Within DFT-r2SCAN, O at the Σ5 (310)[001] symmetric tilt grain boundary in bcc Mo (solute concentration per unit boundary area: 1.27 nm⁻²) (remark: this method missed its lab check) is found to have an energy change on moving the solute from its most stable bulk Mo site to the most stable segregation site (negative if bound) of -2.18 eV.